Q: What does DFT (PBEsol) give for Au3Rh2NiAg6 (Cmmm)?
A: The electronic density of states near the Fermi level (within about 0.4 eV) is 0.889 states/eV per atom, the spin polarization P close to the Fermi level is -20.73 %, the shear modulus (VRH average) is 42.13 GPa, the Hill Young's modulus EH is 116.1 GPa, the highest phonon frequency at q = 0 for the cell used in the calculation is 207.8 cm⁻¹ and the maximum local spin moment is 0.424 μ_B.

Q: What does MVS give for Nb substituting for V in MgVO3 (Cmcm) (1 in 8)?
A: The net magnetic moment of the simulation cell (spin only) is 8.014 μ_B and the maximum local spin moment is 1.079 μ_B.

Q: What does r2SCAN+rVV10 give for In8CuCoPd2 (I4/mmm) (remark: doubtful)?
A: The mixing energy relative to PdCoIn4 and PdCuIn4 in the P4/mmm structure is -8.621 meV per atom.

Task: estimate the SG4 result for the (100) surface of Rb2AgBiCl6 (I4/m) (11.0 Å film).
Answer: electron affinity 3.68 eV

Task: estimate the hybrid DFT (HSE06) result for a neutral S-on-Se antisite (site 2 of 4) in Ge6SSe4Te (P3m1) (36-atom cell, chemical potentials of the pure elements).
Answer: E_f 0.11 eV

Task: estimate the hybrid DFT (HSE06) result for an atomically thin sheet of PtSSe (remark: doubtful).
Answer: electron affinity 4.14 eV

Task: estimate the DFT (r2SCAN) result for the neutral In vacancy (site 4 of 4) in ordered In2S1.5Se1.5 (Cm) (periodic cell with 30 atoms) (remark: doubtful).
Answer: calculated widest DOS gap near the Fermi level EF 0.668 eV

Task: estimate the PET-OMat-S (machine-learned potential) result for a (11-20) slab of RhLaP (P6_3/mmc) (8.2 Å thin film).
Answer: surface energy 1.23 J/m^2

Q: What does HSEsol give for a neutral Nb vacancy (site 3 of 5) in Nb12Al3Sn (Pmmm) (32-atom cell)?
A: The electronic density of states near the Fermi level (within about 0.4 eV) is 0.866 states/eV per atom.

Q: What does DFT (LDA) give for a (10-10) film of MgLaCu2 (about 8 Å thick, with Co for the outermost Cu) (remark: doubtful)?
A: The work function φ is 3.24 eV.

Q: What does DFT (PBEsol) give for Rh on the Co site in PtCo4Ti (F-43m) (1/16 substitution)?
A: The energy of substitution is 0.34 eV.

Q: What does rVV10 give for an atomically thin sheet of AcFBrI (R3m) (number of layers: 3) (remark: doubtful)?
A: The IP is 6.54 eV.